At the HSE06 level, a platinum dopant on a zirconium site in zirconia (Pca2_1) (remark: the carriers may be the host's own; a charge may not be stable; a further charge may be stable) shows an upper limit of the stable charge-state range of 2 e.

At the HSE06 level, interstitial fluorine in cristobalite-like germanium diselenide (I-42d) (remark: a lower state may be missing; this method missed its lab check) shows an upper limit of the stable charge-state range of 1 e and a lowest stable charge state of -1 e.

According to HSE06, Ge on Sn's site beside a vacancy of S in free-standing monolayer 1T-SnS2 has a largest stable q (signed) of 2 e and a most negative stable charge state of 0.00 e.

At the DD-RSH-CAM level, interstitial Na in wurtzite InN (P63mc) (remark: a lower state may be missing; this method missed its lab check) shows an upper limit of the stable charge-state range of 1 e and a lowest stable charge state of 0.00 e.